We ran DFT-PBEsol on the (010) surface of Li3SbNi2O6 (C2/m) (13.4 Å film) and found that its surface energy σ is 1.23 J/m^2. We ran DFT-HSE06 on a neutral Br-site vacancy in BaCaBiBr (R-3m) (relative to the pure elements, supercell of 32 atoms) (remark: doubtful: it includes the strain energy of another functional's geometry) and found that its energy of formation is 4.19 eV. We ran DFT-HSE06 on Nb at the vanadium position (site 2 of 2) in V2WMoSi8 (P2/m) (site fraction 1/4) (remark: doubtful: it includes the strain energy of another functional's geometry) and found that its substitution energy E_sub is 0.05 eV. When the (111) surface of Hf2Ru6C (Fm-3m) (film thickness 18.3 Å) is calculated with MS1, the work function φ is 4.66 eV. We ran DFT-r2SCAN on Y3FeAl3Sn2 (P-62m) and found that its density of states within about 0.4 eV of the Fermi energy is 0.440 states/eV per atom. We ran SG4 on Sr2Zn2HgAl (P-6m2) and found that its mean atomic volume is 25.6 Å³ per atom. When 1T-TaS2 (P-3m1) is calculated with r2SCAN+rVV10, the a-axis length is 3.366 Å and the lattice constant c is 5.948 Å. In experiments on it, a = 3.36, c = 5.9 Å (octahedral coordination). We ran DFT (LDA) on In2Ga2AsSb3 (Amm2) and found that its bulk modulus B is 53 GPa. When the (110) surface of HfAuAg (P4/mmm) (7.5 Å film) is calculated with r2SCAN+SOC, the density of states within about 0.2 eV of the Fermi energy is 0.547 states/eV per atom. When Lu at the Nb position in fergusonite LaNbO4 (site fraction 1/4) is calculated with vdW-DF2, the net magnetic moment of the simulation cell (spin only) is 1.999 Bohr magnetons and the largest atomic spin magnetic moment is 0.502 Bohr magnetons. We ran DFT-HSE06 on Se substituting for Br in Ac2PH2Br (P-3m1) (1 in 4) and found that its substitution energy E_sub is 1.56 eV. We ran DFT-HSE06 on a sheet of In4Se3S and found that its theoretical max. energy gap near E_F is 2.333 eV and its theoretical gap between the highest occupied and lowest unoccupied levels is 2.333 eV. We ran PET-OMat-S (machine-learned potential) on the (110) surface of Rh2ZnB (Cmcm) (film thickness 13.9 Å) and found that its surface energy σ is 1.80 J/m^2. We ran DFT-PBEsol on the (010) surface of Ba2Mg2Ga (C2/c) (film thickness 11.1 Å) and found that its work function φ is 2.99 eV. When the (010) surface of Ti3In2Se6 (C2/m) (film thickness 16.0 Å) is calculated with GAM, the density of states within about 0.2 eV of the Fermi energy is 0.582 states/eV per atom. We ran r2SCAN+rVV10 on the (101) surface of Hf4NiAl (P4/mcc) (film thickness 6.1 Å) and found that its density of states within about 0.2 eV of the Fermi energy is 1.068 states/eV per atom. We ran MACE-MPA-0 (machine-learned potential) on a neutral Pt-site vacancy (site 1 of 4) in Pt9Cu2Ga (P4/mmm) (relative to the pure elements, supercell of 48 atoms) and found that its energy of formation is 0.74 eV. We ran PET-OMat-S (machine-learned potential) on CoCu3Au4In4 (P2/m) and found that its ΔH_f is -0.05 eV per atom. We ran DFT (LDA) on As at the Sn position in HfPd9Sn2 (P4/mmm) (site fraction 1/4) (remark: doubtful: it includes the strain energy of another functional's geometry) and found that its substitution energy E_sub is 1.47 eV. We ran r2SCAN+SOC on a neutral Ag vacancy (site 3 of 3) in YAg9Bi2 (P-1) (36-atom cell) and found that its density of states within about 0.4 eV of the Fermi energy is 0.394 states/eV per atom. We ran DFT-HSE06 on the (100) surface of V2WSi2 (P4/mbm) (19.3 Å film) (remark: doubtful: it includes the strain energy of another functional's geometry) and found that its surface energy σ is 2.60 J/m^2. We ran CAM-B3LYP on a neutral S-site vacancy (site 4 of 5) in Mg2Cd3S5 (R3m) (cell size N_atoms = 30) and found that its theoretical max. energy gap near E_F is 4.924 eV and its theoretical gap between the highest occupied and lowest unoccupied levels is 4.924 eV. When the (110) surface of CuGeP2 (I-42d) (film thickness 7.5 Å) is calculated with BEEF-vdW, the work function φ is 5.26 eV. We ran DFT-r2SCAN on a neutral N-site vacancy in BaLaNO (Pmc21) (relative to the pure elements, supercell of 32 atoms) and found that its energy of formation is 2.75 eV. When a sheet of NiPSe3 (C2/m) (1 layer) is calculated with r2SCAN+rVV10 (remark: not the ground state), the magnetic moment per atom is 0.40 μB per atom. When HfIr5Al4 (P4/mmm) is calculated with DFT-PBEsol, the mean atomic volume is 14.1 Å³ per atom. When Cu6InGa (P-6m2) is calculated with optB86b-vdW, the density of states within about 0.4 eV of the Fermi energy is 0.314 states/eV per atom. When a (001) film of Mg2YNi (about 12 Å thick (on the ordered crystal's own axes), with Cd for the outermost Mg) is calculated with DFT-r2SCAN, the work function φ is 3.77 eV. When a neutral Pd-site vacancy (site 2 of 5) in Y3TaPd12 (P4/mmm) (relative to the pure elements, supercell of 32 atoms) is calculated with DFT-r2SCAN, the energy of formation is 2.10 eV. When Al4PAsBiSb (Pm) is calculated with DFT-PBEsol, the ΔH_f is -0.17 eV per atom. We ran DFT-HSE06 on the (11-20) surface of HfZr2SiC4 (P3m1) (3.4 Å film) and found that its average nearest-neighbor distance ⟨d_NN⟩ is 1.969 Å, its film thickness t from the outermost nuclear positions is 1.886 Å and its minimum nearest-neighbour distance is 1.760 Å. We ran rev-vdW-DF2 on NbMoSe4 (C2/m) and found that its mean atomic volume is 21.1 Å³ per atom.